CdHg4SeS2Te2 (Cm) | DFT-PBEsol | G_H 14.54 GPa | VRH Young's modulus 39.71 GPa | frequency of the highest optical mode at Γ in the computed cell 269.2 cm-1 | energy of mixing ΔE_mix (reference states: CdHg4Se3Te2 and CdHg4S3Te2, both in space group Cm) -0.842 meV atom⁻¹ | Poisson's ratio (Voigt–Reuss–Hill average) 0.365 | polycrystalline longitudinal sound velocity 3.038 km/s
bixbyite In2O3, -1.5% (111) biaxial strain | DD-r²SCANH | calculated minimum direct energy gap 3.621 eV [measured: unstrained In2O3 (bixbyite, Ia-3): band gap 2.9 eV]
Ca2Ga2O5 (Fmmm) | MN15 | calculated bandgap 5.97 eV
OsRuAs4 (P2/m) | DFT-HSE06 | calculated minimum direct energy gap 1.613 eV
ScTiPtGa (P4mm) | OFR2 | ΔE_f -0.76 eV per atom
Ca2MgO3 (P-3m1) | rigid-ion Morse (force field) | elastic stiffness coefficient c44 86.48 GPa | Poisson's ratio (Voigt–Reuss–Hill average) 0.290 | polycrystalline longitudinal sound velocity 7.899 km/s | v_t (polycrystal) 4.292 km/s | elastic Debye temperature θ_D 618.7 K
CaHfN2 (I-42d) | DFT-PBEsol (remark: without LO-TO splitting) | maximum zone-center phonon frequency (no LO-TO splitting) 763 cm-1
Au4H4SeS3 (Cm) | rVV10 | mean nearest-neighbor distance d_NN(S) 1.368 Å | mean nearest-neighbor distance d_NN(Se) 1.505 Å
Sr2ZnS2F2 (P-4m2) | SevenNet-l3i5 (machine-learned potential) | lowest zone-centre optic mode frequency (negative when imaginary) 77.72 cm-1
InGa2Sb3 (C222) | PET-MAD-S 1.6+D3(BJ) (machine-learned potential) | volume per atom 30.4 Å^3/atom
BeSe (P-3m1) | HSE06+D3(BJ) (remark: doubtful: it includes the strain energy of another functional's geometry) | ΔE_f -0.81 eV per atom
Ga5Al2P3Sb4 (R3m), -1.5% biaxial strain in the (0001) plane | DFT-r2SCAN | unit-cell parameter a 4.080 Å | unit-cell parameter c 71.56 Å | density ρ 4.745 g/cm³ | ⟨d_NN⟩ 2.466 Å | distance from gallium to the closest atom in its first coordination shell 2.366 Å | first-shell Ga bond distance (max.) 2.651 Å